Simulation summary

1. InGaZnO4 (IGZO) (P2/m, no. 10), Zn antisite on the Ga site complexed with a W atom occupying an In lattice site, Ga and Zn ordered in rows, charge 0, spin 1, on the In site with 6 O at a mean 2.19 Å, about Cs symmetry: HSE06 (remark: sensitive to the k-mesh) total gallium spin population 0.00 electrons, total indium spin population 0.07 electrons, total oxygen spin population 0.38 electrons, total tungsten spin population 1.53 electrons, total zinc spin population 0.01 electrons
2. the reaction 5 TiI4(g) + 30 SiH2Cl2(g) → Ti5Si3(s) + 20 SiCl3I(g) + 16 H2(g) + 7 SiH4(g): RPBE//rev-vdW-DF2 (remark: this method missed its lab check, putting depositions too far uphill) reaction energy (electronic) 6.28 eV, Gibbs reaction energy at 200 °C, all gases at 1 bar each 3.50 eV, Gibbs reaction energy at 300 °C, all gases at 1 bar each 3.08 eV, Gibbs reaction energy at 400 °C, all gases at 1 bar each 2.63 eV
3. gaseous TaMeCl4, name: tetrachloro(methyl)tantalum: binary-encounter-Bethe (BEB) theory on G0W0 levels//ωB97X-D3(BJ) (remark: not checked against measurements) Maxwellian-averaged ionization rate coefficient at an electron temperature of 2 eV 3.7e-16 m³/s, Maxwellian-averaged ionization rate coefficient at an electron temperature of 3 eV 3.7e-15 m³/s, Maxwellian-averaged ionization rate coefficient at an electron temperature of 5 eV 2.7e-14 m³/s, Maxwellian-averaged ionization rate coefficient at an electron temperature of 10 eV 1.5e-13 m³/s
4. GaN (gallium(III) nitride), Sc atom occupying a Ga lattice site complexed with a Mn atom occupying a Ga lattice site, charge 0, spin 2, about Cs symmetry, nucleus: Sc with 4 N at 2.05 to 2.09 Å, part of the defect, 3.17 Å from the atom with the most spin: r2SCAN on HSE06 geometries (remark: transition-metal guests' couplings missed their lab check) Fermi contact hyperfine coupling of ⁴⁵Sc 0.95 MHz, (A_∥ − a_iso)/2 for the ⁴⁵Sc nucleus 0.53 MHz
5. rearranged form of amorphous SiO2 with free OH, then modified (added HCl: 2.8 per nm²), recoil ejection of HCl from the surface, kick along the outward normal to the group HCl as a whole, which has no covalent bonds to the surface and whose Cl lies 1.35 Å below the highest atom, 1.45 nm² cell at 0 K: r2SCAN molecular dynamics (remark: not checked against measurements; a learned potential made the glass) outward E_kin of HCl after escape (estimate for 0.7143 eV recoil) 0.04 eV, outward E_kin of HCl after escape (estimate for 0.7788 eV recoil) 0.13 eV, outward E_kin of HCl after escape (estimate for 1.298 eV recoil) 0.68 eV
6. HfSiO4 in the amorphous state, reaction Hf-O + CH3OH → Hf-OCH3 + H-O of one molecule with one Hf-O bond, at one 2.11 Å bond picked as typical, with the attacked Hf bonded to 6 O, and the leaving O to 1 Si and 2 Hf at angles of 92° and 135° to the bond: PBE0-D3(BJ) on r2SCAN+rVV10 geometries (remark: a learned potential made the glass; the attacked bond doesn't fully break) calculated electronic gap of the cell at k = 0 in the transition state (TS) 6.14 eV, calculated Γ-point band gap of the product supercell 6.31 eV
7. a-In-Ga-O (cation ratio In:Ga = 1:5), O atom (bonded to 1 In and 2 Ga; 3.49 Å from the defect) at interstitial H (charge +1; as a hydroxyl; nearest metals Ga at 2.4 Å, Ga at 2.5 Å, Ga at 2.7 Å, Ga at 2.7 Å and In at 3.5 Å): LAK on r2SCAN geometries (remark: such values missed their lab check; a learned potential made the glass; includes a lasting rearrangement of the glass) ¹⁷O quadrupole coupling constant (C_Q) 4.48 MHz
8. TiAlN2 (I41/amd), Br migration by the interstitial mechanism, at rest Br takes a site of N and pushes that atom out, in the fastest direction, within the (001) plane, under 1 bar of Br2, as if the solution stayed dilute and no compound formed: RPBE + harmonic transition-state theory on rescaled r2SCAN geometries and vibrations (remark: not checked against measurements; the small cell strains the interstitial, raising its energy; the small cell strains the saddle, raising its energy; one saddle of the network is mostly a move of host atoms, with an assumed prefactor; a lower path may have been missed) log₁₀[Φ/(atoms m⁻¹ s⁻¹)] at 100 °C -162.1, log₁₀[Φ/(atoms m⁻¹ s⁻¹)] at 400 °C -82.5, log₁₀[Φ/(atoms m⁻¹ s⁻¹)] at 800 °C -45.5
9. 4-layer GaS in the AbbA-BaaB-AbbA-BaaB stacking order, sites lettered from the bottom, anions in capitals: optB86b-vdW (remark: not checked against measurements) average electrostatic potential at the atoms of layer 2 relative to those of layer 1 (layers numbered from the bottom) 7.5 mV, average electrostatic potential at the atoms of layer 3 relative to those of layer 2 (layers numbered from the bottom) 0.0 mV, average electrostatic potential at the atoms of layer 4 relative to those of layer 3 (layers numbered from the bottom) -7.5 mV
10. hexagonal molybdenum ditelluride, Ti interstitial: HSE06 (remark: a lower state may be missing; this method missed its lab check on levels) zero-phonon line for hole capture in charge state -1 0.85 eV, E_rel (h⁺ capture at q = -1) 0.47 eV, emission peak energy for radiative hole capture in charge state -1 0.39 eV, emission bandwidth at 300 K for hole capture by a center of charge -1 0.37 eV
11. reaction TiCpCl3(g) + 7 SiH2I2(g) → TiSi2(s) + CpH(g) + 7/2 SiI4(g) + 3/2 SiCl2(g) + 13/2 H2(g): ωB97M-V with measured sublimation enthalpies and rev-vdW-DF2's formation energy of the solid (remark: this method missed its lab check) 298 K reaction enthalpy 1.94 eV
12. C (Fd-3m), Co on C's site, charge -2, 3 unpaired electrons: r2SCAN off-center displacement of Co 0.00 angstrom